DFT results

NH3/(2×1)-O/W(110) with half a monolayer of threefold-site O, molecularly adsorbed at 0.88 per nm²
functional: RPBE
shortest N-W bond length between adsorbate and surface: 2.35 Å